Simulation summary

Task: estimate the DFT (PBEsol) result for a neutral In-on-Ga antisite defect in InGaNAs (R3m) (28-atom cell, from the pure elements) (remark: doubtful).
Answer: ΔE_f -0.2 eV

Task: estimate the r²SCAN+D3(BJ)-ATM result for a neutral O vacancy (site 1 of 6) in SnSiGeO6 (P1) (27-atom cell).
Answer: computed largest gap near E_F 3.577 eV and computed HOMO-LUMO gap 3.577 eV

Q: What does DFT (r2SCAN) give for an Ag substitutional on Cd in CdAl2SO3 (R-3m) (1 in 4)?
A: The net μ_spin per cell is 0.966 Bohr magnetons and the largest local magnetic moment (spin contribution) is 0.238 Bohr magnetons.

Q: What does hybrid DFT (HSE06) give for the (010) surface plane of Na3In2CoO6 (sodium indium cobalt oxide) (C2/m) (9.4 Å film)?
A: The computed bandgap energy is 2.8 eV.